Calculated properties

hybrid DFT (HSE06) predicts that cinnabar-type mercury selenide has a calculated minimum direct energy gap of 1.49 eV and a calculated band-gap energy (incl. SOC) of 1.40 eV. When HgSe (F-43m) is measured, the band gap is 0.0 eV (zero-gap material).